With harmonic transition-state theory on RPBE//rev-vdW-DF2, we obtain for the reaction CH3CH(CH3)OH* → CH3C(CH3)OH* + H* on Mo(110) precovered with 10.7 F per nm² (1.12 nm² cell) (remark: the layer has a lower arrangement that the search missed; the barrier may be too high, as the path starts above the reactants' lowest state; the barrier may be too low, as DFT didn't follow the whole path; may be too fast, as any rise to the separated fragments isn't counted) a log10 kf(200 °C) in s⁻¹ of -3.1, a log10 kf(300 °C) in s⁻¹ of -0.2 and a log10 kf(400 °C) in s⁻¹ of 1.8.
With r²SCAN+rVV10, we obtain for a 6-layer stack of WS2 in AbA BcB CaC BcB CaC AbA stacking (sites lettered from the bottom, anions in capitals) (remark: not checked against measurements) a zone-center VBM energy with the top-side vacuum level set to zero of -5.381 eV, a wavefunction weight on layer 1 from the bottom at the valence band edge Ev of 2 %, a wavefunction weight on layer 2 from the bottom at the valence band edge Ev of 12 %, a wavefunction weight on layer 3 from the bottom at the valence band edge Ev of 27 %, a wavefunction weight on layer 4 from the bottom at the valence band edge Ev of 29 % and a wavefunction weight on layer 5 from the bottom at the valence band edge Ev of 24 %.
Calculations on the aqueous cleavage of the Mo-O bond of MoO2(OH)-OMoO2OH (a cluster model of MoO3) by OH⁻ (6 further explicit waters, etchant at 1 mol/L, hydrolysis) with LC-ωPBE-D3(BJ)/SMD//B3LYP-D4 (remark: this method missed its lab check; the metal has fewer neighbors than in many solids, so may react far more easily than its film; the metal may hold too few waters; ωB97M-V's barriers on metals are below measured ones; forms with a further bridge, which can be much lower, were left out) yield a maximum Gibbs energy rise from the reactants or any minimum to a later transition state at 25 °C of 36.3 kJ mol⁻¹ and a log₁₀(k_TST/s⁻¹) per bond (25 °C, [etchant] = 1 M) of 6.4.
Calculations on gaseous Y(NHMe)3 (name: tris(methylamido)yttrium) with B2GP-PLYP-D3(BJ)//ωB97X-D3(BJ) (remark: not checked against measurements) yield a vertical ionization energy of 7.89 eV, an IP_ad of 7.30 eV, an adiabatic electron affinity of 0.26 eV and a VDE (anion) of 0.57 eV.